Relaxed structures from a DFT study of adsorbed atomic N on the (111) surface of Rh (Fm-3m); unreconstructed, with the B step (close-packed, with a triangular microfacet), on the vicinal (332) surface with terraces 12.3 Å wide, one N per 8.0 Å of step

They can include metastable forms, forms that only their symmetry keeps from distorting, and reference structures, such as a clean host or a free molecule. Many lattices were held, and may come from another functional.

A slab (1 N and 81 Rh atoms), relaxed in PBEsol with the first 39 atoms held:
82
Lattice="8.0059 0 0 0 12.5169 0 0 0 24.5" pbc="T T F"
Rh 1.334 7.965 5.52
Rh 4.003 7.965 5.52
Rh 6.672 7.965 5.52
Rh 0 10.241 5.922
Rh 2.669 10.241 5.922
Rh 5.337 10.241 5.922
Rh 1.334 0 6.325
Rh 4.003 0 6.325
Rh 6.672 0 6.325
Rh 0 2.276 6.727
Rh 2.669 2.276 6.727
Rh 5.337 2.276 6.727
Rh 1.334 4.552 7.129
Rh 4.003 4.552 7.129
Rh 6.672 4.552 7.129
Rh 0 6.827 7.532
Rh 2.669 6.827 7.532
Rh 5.337 6.827 7.532
Rh 1.334 9.103 7.934
Rh 4.003 9.103 7.934
Rh 6.672 9.103 7.934
Rh 0 11.379 8.336
Rh 2.669 11.379 8.336
Rh 5.337 11.379 8.336
Rh 1.334 1.138 8.738
Rh 4.003 1.138 8.738
Rh 6.672 1.138 8.738
Rh 0 3.414 9.141
Rh 2.669 3.414 9.141
Rh 5.337 3.414 9.141
Rh 1.334 5.69 9.543
Rh 4.003 5.69 9.543
Rh 6.672 5.69 9.543
Rh 0 7.965 9.945
Rh 2.669 7.965 9.945
Rh 5.337 7.965 9.945
Rh 1.334 10.241 10.348
Rh 4.003 10.241 10.348
Rh 6.672 10.241 10.348
Rh 2.675 12.513 10.735
Rh 5.337 12.515 10.728
Rh 8 12.513 10.735
Rh 1.334 2.268 11.145
Rh 4.006 2.272 11.147
Rh 6.668 2.272 11.147
Rh -0.001 4.523 11.549
Rh 2.669 4.523 11.549
Rh 5.337 4.526 11.55
Rh 1.334 6.787 11.951
Rh 4.004 6.789 11.958
Rh 6.67 6.789 11.958
Rh 0.008 9.086 12.355
Rh 2.661 9.086 12.355
Rh 5.337 9.087 12.35
Rh 1.334 11.369 12.712
Rh 3.997 11.361 12.757
Rh 6.678 11.361 12.757
Rh 0.005 1.102 13.133
Rh 2.663 1.102 13.133
Rh 5.337 1.116 13.118
Rh 1.334 3.395 13.534
Rh 4.001 3.403 13.538
Rh 6.674 3.403 13.538
Rh 2.674 5.705 14.001
Rh 5.337 5.711 14
Rh 8 5.705 14.001
Rh 1.334 7.913 14.313
Rh 4.003 7.953 14.333
Rh 6.671 7.953 14.333
Rh 5.337 10.227 14.734
Rh 2.721 10.194 14.781
Rh 7.953 10.194 14.781
Rh 4.045 0.038 15.11
Rh 6.629 0.038 15.11
Rh 1.334 0.039 15.195
Rh 0 2.261 15.514
Rh 2.669 2.261 15.514
Rh 5.337 2.267 15.504
Rh 1.334 4.471 15.859
Rh 4.002 4.473 15.86
Rh 6.673 4.473 15.86
N 1.334 10.803 15.912

A slab (1 N and 81 Rh atoms), relaxed in PBEsol with the first 39 atoms held:
82
Lattice="8.0059 0 0 0 12.5169 0 0 0 24.5" pbc="T T F"
Rh 1.334 7.965 5.52
Rh 4.003 7.965 5.52
Rh 6.672 7.965 5.52
Rh 0 10.241 5.922
Rh 2.669 10.241 5.922
Rh 5.337 10.241 5.922
Rh 1.334 0 6.325
Rh 4.003 0 6.325
Rh 6.672 0 6.325
Rh 0 2.276 6.727
Rh 2.669 2.276 6.727
Rh 5.337 2.276 6.727
Rh 1.334 4.552 7.129
Rh 4.003 4.552 7.129
Rh 6.672 4.552 7.129
Rh 0 6.827 7.532
Rh 2.669 6.827 7.532
Rh 5.337 6.827 7.532
Rh 1.334 9.103 7.934
Rh 4.003 9.103 7.934
Rh 6.672 9.103 7.934
Rh 0 11.379 8.336
Rh 2.669 11.379 8.336
Rh 5.337 11.379 8.336
Rh 1.334 1.138 8.738
Rh 4.003 1.138 8.738
Rh 6.672 1.138 8.738
Rh 0 3.414 9.141
Rh 2.669 3.414 9.141
Rh 5.337 3.414 9.141
Rh 1.334 5.69 9.543
Rh 4.003 5.69 9.543
Rh 6.672 5.69 9.543
Rh 0 7.965 9.945
Rh 2.669 7.965 9.945
Rh 5.337 7.965 9.945
Rh 1.334 10.241 10.348
Rh 4.003 10.241 10.348
Rh 6.672 10.241 10.348
Rh 2.67 0 10.74
Rh 5.336 0 10.74
Rh 0 12.511 10.737
Rh 1.339 2.27 11.15
Rh 4.003 2.285 11.125
Rh 6.667 2.27 11.15
Rh 0 4.531 11.553
Rh 2.667 4.528 11.552
Rh 5.339 4.528 11.552
Rh 1.334 6.792 11.956
Rh 4.003 6.783 11.951
Rh 6.672 6.792 11.956
Rh 2.666 9.084 12.34
Rh 5.34 9.084 12.34
Rh 0 9.094 12.354
Rh 1.331 11.368 12.742
Rh 4.003 11.371 12.748
Rh 6.674 11.368 12.742
Rh 0 1.107 13.122
Rh 2.665 1.11 13.13
Rh 5.341 1.11 13.13
Rh 1.336 3.397 13.537
Rh 4.003 3.402 13.529
Rh 6.67 3.397 13.537
Rh 0 5.716 14.006
Rh 2.67 5.718 14.005
Rh 5.336 5.718 14.005
Rh 1.328 7.975 14.323
Rh 4.003 7.954 14.32
Rh 6.678 7.975 14.323
Rh 2.713 10.203 14.701
Rh 5.292 10.203 14.701
Rh 0 10.174 14.84
Rh 4.003 0.002 15.108
Rh 1.369 12.51 15.231
Rh 6.636 12.51 15.231
Rh 2.664 2.246 15.498
Rh 5.341 2.246 15.498
Rh 0 2.306 15.51
Rh 1.347 4.474 15.857
Rh 4.003 4.462 15.857
Rh 6.658 4.474 15.857
N 0 11.565 16.134

A slab (1 N and 81 Rh atoms), relaxed in PBEsol with the first 39 atoms held:
82
Lattice="8.0059 0 0 0 12.5169 0 0 0 24.5" pbc="T T F"
Rh 1.334 7.965 5.52
Rh 4.003 7.965 5.52
Rh 6.672 7.965 5.52
Rh 0 10.241 5.922
Rh 2.669 10.241 5.922
Rh 5.337 10.241 5.922
Rh 1.334 0 6.325
Rh 4.003 0 6.325
Rh 6.672 0 6.325
Rh 0 2.276 6.727
Rh 2.669 2.276 6.727
Rh 5.337 2.276 6.727
Rh 1.334 4.552 7.129
Rh 4.003 4.552 7.129
Rh 6.672 4.552 7.129
Rh 0 6.827 7.532
Rh 2.669 6.827 7.532
Rh 5.337 6.827 7.532
Rh 1.334 9.103 7.934
Rh 4.003 9.103 7.934
Rh 6.672 9.103 7.934
Rh 0 11.379 8.336
Rh 2.669 11.379 8.336
Rh 5.337 11.379 8.336
Rh 1.334 1.138 8.738
Rh 4.003 1.138 8.738
Rh 6.672 1.138 8.738
Rh 0 3.414 9.141
Rh 2.669 3.414 9.141
Rh 5.337 3.414 9.141
Rh 1.334 5.69 9.543
Rh 4.003 5.69 9.543
Rh 6.672 5.69 9.543
Rh 0 7.965 9.945
Rh 2.669 7.965 9.945
Rh 5.337 7.965 9.945
Rh 1.334 10.241 10.348
Rh 4.003 10.241 10.348
Rh 6.672 10.241 10.348
Rh 0 12.511 10.731
Rh 2.669 12.509 10.733
Rh 5.337 12.509 10.733
Rh 1.335 2.269 11.144
Rh 4.003 2.265 11.142
Rh 6.671 2.269 11.144
Rh 0 4.527 11.55
Rh 2.665 4.529 11.55
Rh 5.341 4.529 11.55
Rh 1.339 6.797 11.955
Rh 4.003 6.793 11.959
Rh 6.667 6.797 11.955
Rh 0 9.089 12.332
Rh 2.666 9.082 12.345
Rh 5.34 9.082 12.345
Rh 1.338 11.362 12.746
Rh 4.003 11.362 12.749
Rh 6.668 11.362 12.746
Rh 0 1.111 13.121
Rh 2.669 1.117 13.123
Rh 5.337 1.117 13.123
Rh 1.33 3.411 13.535
Rh 4.003 3.396 13.534
Rh 6.676 3.411 13.535
Rh 2.703 5.689 14.006
Rh 5.302 5.689 14.006
Rh 0 5.702 14.052
Rh 4.003 7.968 14.325
Rh 1.355 7.978 14.447
Rh 6.651 7.978 14.447
Rh 2.662 10.231 14.708
Rh 5.344 10.231 14.708
Rh 0 10.294 14.717
Rh 1.345 0.005 15.109
Rh 4.003 0.009 15.112
Rh 6.661 0.005 15.109
N 0 7.074 15.438
Rh 0 2.241 15.496
Rh 2.66 2.238 15.501
Rh 5.346 2.238 15.501
Rh 1.359 4.421 15.893
Rh 4.003 4.432 15.876
Rh 6.647 4.421 15.893

A slab (1 N and 81 Rh atoms), relaxed in PBEsol with the first 39 atoms held:
82
Lattice="8.0059 0 0 0 12.5169 0 0 0 24.5" pbc="T T F"
Rh 1.334 7.965 5.52
Rh 4.003 7.965 5.52
Rh 6.672 7.965 5.52
Rh 0 10.241 5.922
Rh 2.669 10.241 5.922
Rh 5.337 10.241 5.922
Rh 1.334 0 6.325
Rh 4.003 0 6.325
Rh 6.672 0 6.325
Rh 0 2.276 6.727
Rh 2.669 2.276 6.727
Rh 5.337 2.276 6.727
Rh 1.334 4.552 7.129
Rh 4.003 4.552 7.129
Rh 6.672 4.552 7.129
Rh 0 6.827 7.532
Rh 2.669 6.827 7.532
Rh 5.337 6.827 7.532
Rh 1.334 9.103 7.934
Rh 4.003 9.103 7.934
Rh 6.672 9.103 7.934
Rh 0 11.379 8.336
Rh 2.669 11.379 8.336
Rh 5.337 11.379 8.336
Rh 1.334 1.138 8.738
Rh 4.003 1.138 8.738
Rh 6.672 1.138 8.738
Rh 0 3.414 9.141
Rh 2.669 3.414 9.141
Rh 5.337 3.414 9.141
Rh 1.334 5.69 9.543
Rh 4.003 5.69 9.543
Rh 6.672 5.69 9.543
Rh 0 7.965 9.945
Rh 2.669 7.965 9.945
Rh 5.337 7.965 9.945
Rh 1.334 10.241 10.348
Rh 4.003 10.241 10.348
Rh 6.672 10.241 10.348
Rh 2.671 12.505 10.731
Rh 5.337 12.509 10.737
Rh 8.003 12.505 10.731
Rh 1.334 2.265 11.145
Rh 4.005 2.266 11.151
Rh 6.669 2.266 11.151
Rh 5.337 4.529 11.546
Rh 2.674 4.527 11.554
Rh 8.001 4.527 11.554
Rh 4.005 6.794 11.948
Rh 6.67 6.794 11.948
Rh 1.334 6.787 11.95
Rh 0 9.078 12.339
Rh 2.668 9.078 12.339
Rh 5.337 9.079 12.341
Rh 1.334 11.356 12.744
Rh 4.003 11.36 12.747
Rh 6.671 11.36 12.747
Rh 0.008 1.116 13.144
Rh 2.66 1.116 13.144
Rh 5.337 1.109 13.135
Rh 1.334 3.406 13.526
Rh 3.989 3.396 13.549
Rh 6.685 3.396 13.549
Rh -0.001 5.702 14.002
Rh 2.669 5.702 14.002
Rh 5.337 5.721 13.983
Rh 1.334 7.955 14.325
Rh 4.003 7.963 14.323
Rh 6.671 7.963 14.323
Rh 2.672 10.212 14.709
Rh 5.337 10.219 14.71
Rh 8.002 10.212 14.709
Rh 1.334 12.446 15.096
Rh 4.011 12.488 15.12
Rh 6.663 12.488 15.12
Rh 5.337 2.254 15.528
Rh 2.725 2.191 15.566
Rh 7.949 2.191 15.566
Rh 4.046 4.507 15.852
Rh 6.628 4.507 15.852
Rh 1.334 4.604 15.938
N 1.334 2.877 16.645

A slab (1 N and 81 Rh atoms), relaxed in PBEsol with the first 39 atoms held:
82
Lattice="8.0059 0 0 0 12.5169 0 0 0 24.5" pbc="T T F"
Rh 1.334 7.965 5.52
Rh 4.003 7.965 5.52
Rh 6.672 7.965 5.52
Rh 0 10.241 5.922
Rh 2.669 10.241 5.922
Rh 5.337 10.241 5.922
Rh 1.334 0 6.325
Rh 4.003 0 6.325
Rh 6.672 0 6.325
Rh 0 2.276 6.727
Rh 2.669 2.276 6.727
Rh 5.337 2.276 6.727
Rh 1.334 4.552 7.129
Rh 4.003 4.552 7.129
Rh 6.672 4.552 7.129
Rh 0 6.827 7.532
Rh 2.669 6.827 7.532
Rh 5.337 6.827 7.532
Rh 1.334 9.103 7.934
Rh 4.003 9.103 7.934
Rh 6.672 9.103 7.934
Rh 0 11.379 8.336
Rh 2.669 11.379 8.336
Rh 5.337 11.379 8.336
Rh 1.334 1.138 8.738
Rh 4.003 1.138 8.738
Rh 6.672 1.138 8.738
Rh 0 3.414 9.141
Rh 2.669 3.414 9.141
Rh 5.337 3.414 9.141
Rh 1.334 5.69 9.543
Rh 4.003 5.69 9.543
Rh 6.672 5.69 9.543
Rh 0 7.965 9.945
Rh 2.669 7.965 9.945
Rh 5.337 7.965 9.945
Rh 1.334 10.241 10.348
Rh 4.003 10.241 10.348
Rh 6.672 10.241 10.348
Rh 0 12.506 10.725
Rh 2.667 12.511 10.732
Rh 5.339 12.511 10.732
Rh 1.333 2.265 11.144
Rh 4.003 2.271 11.144
Rh 6.673 2.265 11.144
Rh 0 4.526 11.555
Rh 2.67 4.534 11.559
Rh 5.336 4.534 11.559
Rh 4.003 6.806 11.928
Rh 1.336 6.791 11.963
Rh 6.67 6.791 11.963
Rh 0 9.085 12.347
Rh 2.668 9.082 12.345
Rh 5.338 9.082 12.345
Rh 1.332 11.367 12.745
Rh 4.003 11.358 12.74
Rh 6.674 11.367 12.745
Rh 0 1.129 13.142
Rh 2.668 1.111 13.12
Rh 5.338 1.111 13.12
Rh 1.334 3.404 13.533
Rh 4.003 3.409 13.534
Rh 6.672 3.404 13.533
Rh 0 5.711 13.972
Rh 2.669 5.723 14.008
Rh 5.337 5.723 14.008
Rh 1.335 7.969 14.329
Rh 4.003 7.972 14.328
Rh 6.671 7.969 14.329
Rh 0 10.234 14.711
Rh 2.664 10.23 14.71
Rh 5.342 10.23 14.71
Rh 1.332 0.012 15.11
Rh 6.674 0.012 15.11
Rh 4.003 12.488 15.105
Rh 2.714 2.204 15.489
Rh 5.291 2.204 15.489
Rh 0 2.211 15.655
Rh 1.375 4.436 15.936
Rh 6.631 4.436 15.936
Rh 4.003 4.451 15.855
N 0 3.636 16.957

A slab (1 N and 81 Rh atoms), relaxed in PBEsol with the first 39 atoms held:
82
Lattice="8.0059 0 0 0 12.5169 0 0 0 24.5" pbc="T T F"
Rh 1.334 7.965 5.52
Rh 4.003 7.965 5.52
Rh 6.672 7.965 5.52
Rh 0 10.241 5.922
Rh 2.669 10.241 5.922
Rh 5.337 10.241 5.922
Rh 1.334 0 6.325
Rh 4.003 0 6.325
Rh 6.672 0 6.325
Rh 0 2.276 6.727
Rh 2.669 2.276 6.727
Rh 5.337 2.276 6.727
Rh 1.334 4.552 7.129
Rh 4.003 4.552 7.129
Rh 6.672 4.552 7.129
Rh 0 6.827 7.532
Rh 2.669 6.827 7.532
Rh 5.337 6.827 7.532
Rh 1.334 9.103 7.934
Rh 4.003 9.103 7.934
Rh 6.672 9.103 7.934
Rh 0 11.379 8.336
Rh 2.669 11.379 8.336
Rh 5.337 11.379 8.336
Rh 1.334 1.138 8.738
Rh 4.003 1.138 8.738
Rh 6.672 1.138 8.738
Rh 0 3.414 9.141
Rh 2.669 3.414 9.141
Rh 5.337 3.414 9.141
Rh 1.334 5.69 9.543
Rh 4.003 5.69 9.543
Rh 6.672 5.69 9.543
Rh 0 7.965 9.945
Rh 2.669 7.965 9.945
Rh 5.337 7.965 9.945
Rh 1.334 10.241 10.348
Rh 4.003 10.241 10.348
Rh 6.672 10.241 10.348
Rh 0 12.514 10.732
Rh 2.67 12.513 10.733
Rh 5.336 12.513 10.733
Rh 1.333 2.272 11.14
Rh 4.003 2.271 11.145
Rh 6.673 2.272 11.14
Rh 0 4.533 11.566
Rh 2.667 4.529 11.554
Rh 5.339 4.529 11.554
Rh 4.003 6.795 11.945
Rh 1.327 6.786 11.97
Rh 6.679 6.786 11.97
Rh 0 9.091 12.339
Rh 2.668 9.091 12.336
Rh 5.338 9.091 12.336
Rh 1.334 11.373 12.741
Rh 4.003 11.375 12.736
Rh 6.672 11.373 12.741
Rh 0 1.12 13.126
Rh 2.668 1.119 13.132
Rh 5.337 1.119 13.132
Rh 1.341 3.394 13.543
Rh 4.003 3.397 13.544
Rh 6.665 3.394 13.543
Rh 2.706 5.741 13.982
Rh 5.3 5.741 13.982
Rh 0 5.779 14.095
Rh 1.353 8.022 14.324
Rh 4.003 7.997 14.319
Rh 6.653 8.022 14.324
Rh 0 10.25 14.713
Rh 2.67 10.255 14.709
Rh 5.335 10.255 14.709
Rh 1.335 0.009 15.111
Rh 6.671 0.009 15.111
Rh 4.003 12.489 15.112
Rh 0 2.211 15.498
Rh 2.678 2.223 15.515
Rh 5.328 2.223 15.515
Rh 1.404 4.493 15.895
Rh 4.003 4.458 15.858
Rh 6.602 4.493 15.895
N 0 5.719 16.091

A slab (1 N and 81 Rh atoms), relaxed in PBEsol with the first 39 atoms held:
82
Lattice="8.0059 0 0 0 12.5169 0 0 0 24.5" pbc="T T F"
Rh 1.334 7.965 5.52
Rh 4.003 7.965 5.52
Rh 6.672 7.965 5.52
Rh 0 10.241 5.922
Rh 2.669 10.241 5.922
Rh 5.337 10.241 5.922
Rh 1.334 0 6.325
Rh 4.003 0 6.325
Rh 6.672 0 6.325
Rh 0 2.276 6.727
Rh 2.669 2.276 6.727
Rh 5.337 2.276 6.727
Rh 1.334 4.552 7.129
Rh 4.003 4.552 7.129
Rh 6.672 4.552 7.129
Rh 0 6.827 7.532
Rh 2.669 6.827 7.532
Rh 5.337 6.827 7.532
Rh 1.334 9.103 7.934
Rh 4.003 9.103 7.934
Rh 6.672 9.103 7.934
Rh 0 11.379 8.336
Rh 2.669 11.379 8.336
Rh 5.337 11.379 8.336
Rh 1.334 1.138 8.738
Rh 4.003 1.138 8.738
Rh 6.672 1.138 8.738
Rh 0 3.414 9.141
Rh 2.669 3.414 9.141
Rh 5.337 3.414 9.141
Rh 1.334 5.69 9.543
Rh 4.003 5.69 9.543
Rh 6.672 5.69 9.543
Rh 0 7.965 9.945
Rh 2.669 7.965 9.945
Rh 5.337 7.965 9.945
Rh 1.334 10.241 10.348
Rh 4.003 10.241 10.348
Rh 6.672 10.241 10.348
Rh 2.671 12.505 10.733
Rh 5.337 12.509 10.731
Rh 8.004 12.505 10.733
Rh 1.334 2.252 11.109
Rh 4.002 2.267 11.142
Rh 6.672 2.267 11.142
Rh 0 4.524 11.552
Rh 2.668 4.524 11.552
Rh 5.337 4.532 11.551
Rh 1.334 6.789 11.965
Rh 4.004 6.79 11.96
Rh 6.67 6.79 11.96
Rh 0 9.084 12.345
Rh 2.668 9.084 12.345
Rh 5.337 9.08 12.346
Rh 4.001 11.363 12.742
Rh 6.673 11.363 12.742
Rh 1.334 11.372 12.752
Rh 0.002 1.124 13.126
Rh 2.667 1.124 13.126
Rh 5.337 1.109 13.123
Rh 1.334 3.408 13.531
Rh 3.999 3.403 13.533
Rh 6.675 3.403 13.533
Rh 0.018 5.7 14.02
Rh 2.651 5.7 14.02
Rh 5.337 5.727 14.005
Rh 1.334 7.977 14.327
Rh 4.006 7.977 14.329
Rh 6.669 7.977 14.329
Rh 0.003 10.236 14.714
Rh 2.666 10.236 14.714
Rh 5.337 10.245 14.712
Rh 1.334 0.018 15.108
Rh 4.01 12.514 15.107
Rh 6.665 12.514 15.107
Rh 5.337 2.232 15.495
Rh 0.014 2.265 15.496
Rh 2.655 2.265 15.496
Rh 4.06 4.448 15.855
Rh 6.614 4.448 15.855
Rh 1.334 4.542 16.033
N 1.334 5.152 17.557

A slab (1 N and 81 Rh atoms), relaxed in PBEsol with the first 39 atoms held:
82
Lattice="8.0059 0 0 0 12.5169 0 0 0 24.5" pbc="T T F"
Rh 1.334 7.965 5.52
Rh 4.003 7.965 5.52
Rh 6.672 7.965 5.52
Rh 0 10.241 5.922
Rh 2.669 10.241 5.922
Rh 5.337 10.241 5.922
Rh 1.334 0 6.325
Rh 4.003 0 6.325
Rh 6.672 0 6.325
Rh 0 2.276 6.727
Rh 2.669 2.276 6.727
Rh 5.337 2.276 6.727
Rh 1.334 4.552 7.129
Rh 4.003 4.552 7.129
Rh 6.672 4.552 7.129
Rh 0 6.827 7.532
Rh 2.669 6.827 7.532
Rh 5.337 6.827 7.532
Rh 1.334 9.103 7.934
Rh 4.003 9.103 7.934
Rh 6.672 9.103 7.934
Rh 0 11.379 8.336
Rh 2.669 11.379 8.336
Rh 5.337 11.379 8.336
Rh 1.334 1.138 8.738
Rh 4.003 1.138 8.738
Rh 6.672 1.138 8.738
Rh 0 3.414 9.141
Rh 2.669 3.414 9.141
Rh 5.337 3.414 9.141
Rh 1.334 5.69 9.543
Rh 4.003 5.69 9.543
Rh 6.672 5.69 9.543
Rh 0 7.965 9.945
Rh 2.669 7.965 9.945
Rh 5.337 7.965 9.945
Rh 1.334 10.241 10.348
Rh 4.003 10.241 10.348
Rh 6.672 10.241 10.348
Rh 2.67 12.508 10.733
Rh 5.337 12.511 10.733
Rh 8.005 12.508 10.733
Rh 1.334 2.265 11.14
Rh 4.005 2.269 11.146
Rh 6.669 2.269 11.146
Rh 0.008 4.523 11.553
Rh 2.66 4.523 11.553
Rh 5.337 4.531 11.557
Rh 1.334 6.806 11.919
Rh 4.003 6.791 11.962
Rh 6.671 6.791 11.962
Rh 0.007 9.077 12.35
Rh 2.662 9.077 12.35
Rh 5.337 9.091 12.331
Rh 1.334 11.365 12.745
Rh 3.998 11.362 12.743
Rh 6.677 11.362 12.743
Rh 2.674 1.107 13.128
Rh 5.337 1.114 13.125
Rh 8 1.107 13.128
Rh 1.334 3.361 13.528
Rh 3.998 3.405 13.544
Rh 6.677 3.405 13.544
Rh 2.717 5.703 13.997
Rh 7.958 5.703 13.997
Rh 5.337 5.726 14.053
Rh 4.041 8.01 14.324
Rh 6.633 8.01 14.324
Rh 1.334 8.012 14.432
Rh 0.005 10.242 14.72
Rh 2.663 10.242 14.72
Rh 5.337 10.254 14.711
Rh 1.334 0.007 15.113
Rh 4.007 12.504 15.111
Rh 6.667 12.504 15.111
N 1.334 6.268 15.28
Rh 0.004 2.242 15.504
Rh 2.664 2.242 15.504
Rh 5.337 2.21 15.506
Rh 1.334 4.443 15.944
Rh 4.048 4.404 15.901
Rh 6.627 4.404 15.901

A slab (1 N and 81 Rh atoms), relaxed in PBEsol with the first 39 atoms held:
82
Lattice="8.0059 0 0 0 12.5169 0 0 0 24.5" pbc="T T F"
Rh 1.334 7.965 5.52
Rh 4.003 7.965 5.52
Rh 6.672 7.965 5.52
Rh 0 10.241 5.922
Rh 2.669 10.241 5.922
Rh 5.337 10.241 5.922
Rh 1.334 0 6.325
Rh 4.003 0 6.325
Rh 6.672 0 6.325
Rh 0 2.276 6.727
Rh 2.669 2.276 6.727
Rh 5.337 2.276 6.727
Rh 1.334 4.552 7.129
Rh 4.003 4.552 7.129
Rh 6.672 4.552 7.129
Rh 0 6.827 7.532
Rh 2.669 6.827 7.532
Rh 5.337 6.827 7.532
Rh 1.334 9.103 7.934
Rh 4.003 9.103 7.934
Rh 6.672 9.103 7.934
Rh 0 11.379 8.336
Rh 2.669 11.379 8.336
Rh 5.337 11.379 8.336
Rh 1.334 1.138 8.738
Rh 4.003 1.138 8.738
Rh 6.672 1.138 8.738
Rh 0 3.414 9.141
Rh 2.669 3.414 9.141
Rh 5.337 3.414 9.141
Rh 1.334 5.69 9.543
Rh 4.003 5.69 9.543
Rh 6.672 5.69 9.543
Rh 0 7.965 9.945
Rh 2.669 7.965 9.945
Rh 5.337 7.965 9.945
Rh 1.334 10.241 10.348
Rh 4.003 10.241 10.348
Rh 6.672 10.241 10.348
Rh -0.001 12.512 10.735
Rh 2.669 12.511 10.739
Rh 5.338 12.512 10.735
Rh 1.333 2.263 11.134
Rh 4.005 2.263 11.134
Rh 6.672 2.272 11.148
Rh 2.669 4.523 11.549
Rh 5.338 4.53 11.559
Rh 8.005 4.53 11.559
Rh 1.328 6.791 11.955
Rh 4.009 6.791 11.955
Rh 6.672 6.793 11.95
Rh -0.001 9.085 12.342
Rh 2.669 9.084 12.341
Rh 5.338 9.085 12.342
Rh 1.335 11.364 12.744
Rh 4.003 11.364 12.744
Rh 6.672 11.359 12.735
Rh 0.001 1.117 13.127
Rh 2.669 1.121 13.132
Rh 5.336 1.117 13.127
Rh 6.672 3.403 13.542
Rh 1.339 3.408 13.554
Rh 3.998 3.408 13.554
Rh 0.006 5.729 14.022
Rh 2.669 5.724 13.958
Rh 5.331 5.729 14.022
Rh 1.333 7.977 14.321
Rh 4.004 7.977 14.321
Rh 6.672 7.977 14.332
Rh 0 10.237 14.709
Rh 2.669 10.231 14.711
Rh 5.337 10.237 14.709
Rh 1.324 12.508 15.107
Rh 4.014 12.508 15.107
Rh 6.672 12.498 15.1
Rh 2.669 2.192 15.499
Rh 5.346 2.226 15.516
Rh 7.997 2.226 15.516
Rh 1.286 4.47 15.935
Rh 4.051 4.47 15.935
Rh 6.672 4.454 15.869
N 2.669 4.828 17.016
